DFT results

We ran HSE06 on r²SCAN geometries on an O atom (bonded to 3 In and 1 Ga; 3.31 Å from the defect) at an O vacancy holding two H (charge 0; as two H on metals; the missing O was bonded to 1 In and 2 Ga; nearest metals Ga at 1.9 Å, Ga at 2.0 Å, In at 2.2 Å, In at 3.2 Å and Ga at 3.2 Å) in amorphous In-Ga oxide (In:Ga = 1:1) (remark: such values missed their lab check; a learned potential made the glass) and found that its ¹⁷O QCC (C_Q) is -2.31 MHz.
When an O atom (bonded to 2 In and 1 Zn; 2.87 Å from the defect) at an O vacancy (charge 0; the missing O was bonded to 4 In; nearest metals In at 1.7 Å, In at 2.2 Å, In at 2.3 Å, In at 2.6 Å and Zn at 3.1 Å) in amorphous In-Zn-O with In:Zn = 1:1 is calculated with DFT (r2SCAN) (remark: such values missed their lab check; a learned potential made the glass; includes a lasting rearrangement of the glass), the ¹⁷O QCC (C_Q) is 4.87 MHz and the electric-field-gradient (EFG) asymmetry η is 0.18.